First-principles data

Cd7S3SeTe3 (R3m, no. 160), neutral V_{Te} (site 1 of 3), 42-atom host supercell, chemical potentials taken from the elemental phases / r²SCAN / formation enthalpy 2.3 eV
TaSnSSe3 (Pm, no. 6) / PET-OMAD-S (machine-learned potential) (remark: doubtful: it includes the strain energy of another functional's geometry) / formation energy -0.6 eV/atom
HfZrSn2S8 (C2/m, no. 12) / PET-MAD-S 1.6+D3(BJ) (machine-learned potential) / B_0 45 GPa
AgIBr2 (C2/m, no. 12) / r²SCAN (remark: doubtful) / harmonic average of the effective mass of holes over crystal directions 1.246 mₑ
Zn6GeO8 (Fm-3m, no. 225) / LDA (remark: doubtful: it includes the strain energy of another functional's geometry) / formation energy -1.7 eV/atom
orthorhombic SiAs2 / HISS / computed energy band gap 1.9 eV
FeCo5Pt4 (Amm2) / PBEsol / DOS within ~0.4 eV of E_F 1.130 states/eV per atom / spin polarization near the Fermi level -50.22 % / maximum site-projected spin moment 2.703 Bohr magnetons
CaPd6Cu6 (C2/m), neutral Pd vacancy (site 1 of 3), 26-atom cell / HSE06 / DOS within ~0.4 eV of E_F 0.215 states/eV per atom
CoAl12 (Im-3, no. 204), (001) surface, 11.1 Å slab / LDA (remark: doubtful: the k-mesh, or the interpolation on it, may be too coarse) / DOS within ~0.2 eV of E_F 0.399 states/eV per atom
Rh3Al2Pt22 (P1, no. 1), large pair separation / MACE-MPA-0 (machine-learned potential) / energy change ΔE on forming the pair from isolated defects 0.280 eV
Ta3W2Mo3 (Immm, no. 71) / BLYP (remark: doubtful: it includes the strain energy of another functional's geometry) / formation energy -0.1 eV/atom
BaRhSbO6 (P312, no. 149) / SevenNet-l3i5 (machine-learned potential) / formation energy -1.5 eV/atom
Y8GeAs4S3 (R-3m, no. 166), neutral B_{i}, periodic cell with 32 atoms / LDA / DOS within ~0.4 eV of E_F 0.256 states/eV per atom
La5CS4 (I4/m), (110) surface, 6.4 Å film / vdW-DF2 (remark: doubtful: it includes the strain energy of another functional's geometry) / surface energy σ 0.8 J m⁻²
HfZrMoIr (F-43m, no. 216) / MACE-MPA-0 (machine-learned potential) / Hill shear modulus 105.3 GPa / Hill-averaged Young's modulus 272.1 GPa / second-order elastic constant C11 404.6 GPa / second-order elastic constant C12 125.0 GPa / second-order elastic constant C44 86.94 GPa / VRH Poisson's ratio 0.292
CaBiO2Cl (P21/m), (001) surface, 14.9 Å film / HSE06 / computed energy band gap 4.7 eV